Computed values

## amorphous In-Ga mixed oxide with a molar In-to-Ga ratio of 2:1, O atom (of a hydroxyl; neighbours In at 2.20 Å (which has 6 O), In at 2.20 Å (7 O), In at 2.48 Å (6 O); H at 0.989 Å; 0.99 Å from the defect) at interstitial H (charge +1; as a hydroxyl; nearest metals In at 2.5 Å, In at 2.6 Å, Ga at 2.6 Å, In at 3.0 Å and In at 3.3 Å)
HSE06 ΔSCF on r2SCAN geometries results
remark: a learned potential made the glass; without the cell's charged background, about 0.2 eV higher per unit of positive charge
core-level O 1s binding-energy shift (relative to its element's mean in the defect-free film): 1.33 eV

## bare Ir(111), band of the C-C stretch of CH3 bonded to C (mixed with the antisymmetric deformation of CH3 bonded to C; one mode per cell) at the reacting site after the step Pt(MeCp)Me3 → Pt(MeCp)Me2* + Me*, 1.0 nm² cell
r2SCAN+rVV10 results
remark: other bonds also changed, which the equation doesn't show; the product may have lower forms
mean length of the stretching bonds: 1.473 Å
Cartesian force constant between the bond's two atoms (along the bond): 22.8 eV/Å²
share of the named motion in the band: 23 %

## the gas-phase ion-pair formation e⁻ + SnMe3(NiPr2) → SnMe2(NiPr2)⁺ + CH3⁻ + e⁻
PBE0-D3(BJ)//ωB97X-D3(BJ) results
remark: not checked against measurements
thermochemical threshold energy at 0 K: 8.58 eV

## alpha-quartz SiO2 (P3221), Te on O's site, charge +1, spin 1/2, about C1 symmetry, nucleus: O with 2 Si at 1.63 Å, 3.11 Å from the atom with the most spin
PBEsol on HSE06 geometries results
isotropic ¹⁷O hyperfine coupling a: -27.0 MHz
axial ¹⁷O hyperfine coupling b (A∥ = a + 2b): -6.07 MHz
quadrupole coupling eQVzz/h of ¹⁷O: -4.84 MHz
net spin on the atom (in its Voronoi cell): 0.057 electrons

## divanadium nitride (V2N) (P-31m, No. 162), Ti(V), rich limits set by the pure elements or spontaneous vacancies, ignoring other compounds
PBEsol on r2SCAN geometries results
remark: not checked against measurements
solution energy (V-rich, Ti from bulk Ti): -0.54 eV
solution energy (N-rich, Ti from bulk Ti): -2.23 eV

## SiC (F-43m), interstitial N at the Si core of the 90° Shockley partial, Burgers vector 1/6⟨112⟩, line along ⟨110⟩, glide plane (111), core structure: glide set, with the double-period reconstruction, one defect per 12.3 Å of line
dielectric-dependent r2SCAN hybrid on r2SCAN geometries results
remark: the same calculation in r2SCAN missed its lab check in Si; the core shifts or is rebuilt, so it depends on the defects' spacing
binding energy to the dislocation (positive if they attract, charge +1): 4.18 eV

## the reaction Rh(CH2CHCH2)(CO)* → Rh(CH2CHCH2)* + CO* on Si-terminated MnP-type RhSi(011) (axes b < a < c) precovered with 6.3 Cl per nm², 1.58 nm² cell
harmonic transition-state theory on optB88-vdW//rev-vdW-DF2 results
remark: the same calculation in rev-vdW-DF2 missed its lab check on clean surfaces' barriers; the barrier may be far too high, as the path may not begin at the reactant's lowest pose
log10 of the forward rate constant in s⁻¹ (200 °C): 2.9
log10 of the forward rate constant in s⁻¹ (300 °C): 4.7
log10 of the forward rate constant in s⁻¹ (400 °C): 6.0
log10 of the backward rate constant in s⁻¹ (300 °C, per site at unit coverages): 2.4

## aqueous cleavage of the Ge-Ge bond of GeH2-Ge on an edge of a ten-atom cage cut from germanium and capped with H, as on a (100) face (a cluster model of germanium) by OH⁻, 3 further explicit waters, etchant at 1 mol/L, direct path with no adduct
ωB97M-V/C-PCM//B3LYP-D4 results
remark: this method missed its lab check; the change with temperature is unreliable; ωB97M-V's barriers for Ge and SiGe are far above those from measured etch rates
log10 of the Eyring rate per bond in s⁻¹ (80 °C, 1 mol/L of etchant): -4.3

## splitting of surface-bound NH3 into surface-bound NH2 and H on the molybdenum (321) surface already carrying 2.4 cyclopentadienyl ligands per square nanometer, 1.67 nm² cell
harmonic transition-state theory on RPBE//rev-vdW-DF2 results
remark: the layer has a lower arrangement that the search missed; any barrier to entering the layer is left out
log10 of the reaction probability per collision from the gas (300 °C, if the layer doesn't block it): -8.9

## perovskite BaTiO3 with 1 Na for Ba and 1 Nb for Ti in 8 formula units, one quasi-random cell, stress-free, space group R3m, pseudocubic axes a ≤ b ≤ c
DFT-LDA results
remark: not checked against measurements
lattice constant a: 3.947 Å
lattice constant b: 3.947 Å
lattice constant c: 3.947 Å
volume per formula unit: 61.50 Å³
mean bond angle at the anions that join octahedra: 173.9 degrees
largest deviation of a cell angle from 90°: 0.1 degrees

## rhombohedral lanthanum aluminum oxide (R-3c, No. 167), Li(Al), with the pure elements as reservoirs
hybrid DFT (HSE06) results
remark: not checked against measurements
formation energy with Fermi level in mid gap: 3.82 eV
most stable charge with Fermi level in mid gap: -2 e
formation energy with Fermi level at valence band top (charge +2): 6.88 eV
formation energy with Fermi level at valence band top (charge 0): 7.80 eV
formation energy with Fermi level at valence band top (charge -2): 9.30 eV

## wurtzite AlN (P63mc), Ca on Al's site next to Zn on Al's site, charge +1, spin 3/2, about Cs symmetry, nucleus: Zn with 4 N at 1.97 to 2.07 Å, part of the defect, 3.96 Å from the atom with the most spin
hybrid DFT (HSE06) results
remark: a state with opposed spins is lower; the ground state is unsure
quadrupole coupling eQVzz/h of ⁶⁷Zn: 31.7 MHz
field-gradient asymmetry η: 0.24
net spin on the atom (in its Voronoi cell): 0.036 electrons
net s spin on the atom (in its PAW sphere): -0.009 electrons
net p spin on the atom (in its PAW sphere): 0.012 electrons
net d spin on the atom (in its PAW sphere): 0.038 electrons

## ZnTe (F-43m), vacancy of Zn, net spin 0 μB at charge 0 and 1 μB at charge -1
hybrid DFT (HSE06) results
remark: the spin is unsure; such energies were too low in their lab check
vertical emission energy if radiative (electron capture at charge 0): 0.44 eV
vertical photoionization energy (hole release from charge 0): 1.81 eV

## dissociation of adsorbed SiHCl3 into SiHCl2* and Cl* on Si-terminated NiSi2(111) bearing 5.2 CH2CHCH2 per nm², 1.15 nm² cell
RPBE//rev-vdW-DF2 results
remark: not checked against measurements; the surface itself rearranges; the layer has a lower arrangement that the search missed; the search may have missed a lower arrangement of the layer
reaction energy (each species adsorbed separately): 1.52 eV

## zircon-type hafnium(IV) silicate, Gd(Hf), with the pure elements as reservoirs
rev-vdW-DF2 with HSE06 band edges results
remark: the guest's 4f shell is frozen; not checked against measurements
formation energy with Fermi level in mid gap: 0.81 eV
most stable charge with Fermi level in mid gap: -1 e

## amorphous phase of ZrSiO4, one Ar atom, at one cell's bottleneck, in a ring of 3 Zr, 3 Si and 6 O atoms, centred 0.77 Å from the nearest atom of the undisturbed glass, closest contact Ar to O 2.54 Å
r2SCAN on r2SCAN+rVV10 geometries results
remark: not checked against measurements; a learned potential made the glass; bonds of the glass change
barrier to permeation (highest point of the easiest path through the glass, relative to the free gas): 4.17 eV
barrier to diffusion (highest point of the easiest path through the glass, relative to the lowest site): 3.42 eV